Computed values

r2SCAN meta-GGA gives a neutral O vacancy (V$_{\mathrm{O}}$) in Cu$_2$GaAlO$_4$ (copper gallium aluminum oxide) (P$\bar{3}$m1, #164) a net magnetic moment of the vacancy supercell relative to the pristine supercell of 0.00 μ_B.
r2SCAN meta-GGA gives a neutral N vacancy (Vac$_{\mathrm{N}}$) in V$_3$Zn$_3$N (vanadium zinc nitride) (Fd$\bar{3}$m, #227) a net magnetic moment of the vacancy supercell relative to the pristine supercell of 0.04 μ_B.
r2SCAN+rVV10 predicts that a neutral Sr vacancy (V$_{\mathrm{Sr}}$) in Sr-Pd-Zn compound Sr$_2$PdZn (Amm2, #38) has a net magnetic moment of the vacancy supercell relative to the pristine supercell of 0.00 μ_B.
r2SCAN+rVV10 predicts that a neutral Zn vacancy (V$_{\mathrm{Zn}}$) in SrZn$_2$As$_2$ (strontium zinc arsenide) (P$\bar{3}$m1, #164) has a net magnetic moment of the vacancy supercell relative to the pristine supercell of 0.00 μ_B.
r2SCAN meta-GGA gives a neutral N vacancy in Hf4SiN3 (P63/mmc) a net magnetic moment of the vacancy supercell relative to the pristine supercell of 0.00 μ_B.
r2SCAN meta-GGA gives a neutral O vacancy in Ba4CoRe2O12 (R-3m) a net magnetic moment of the vacancy supercell relative to the pristine supercell of -2 μ_B.
r2SCAN meta-GGA predicts that a neutral B vacancy (V$_{\mathrm{B}}$) in BaB$_2$Se$_6$ (Cmce, #64) has a net magnetic moment of the vacancy supercell relative to the pristine supercell of 1 μ_B.
r2SCAN+U gives a neutral O vacancy (Vac$_{\mathrm{O}}$) in CaCu$_2$V$_2$O$_8$ (calcium copper vanadium oxide) (P2$_1$/c, #14) a net magnetic moment of the vacancy supercell relative to the pristine supercell of 0.38 μ_B.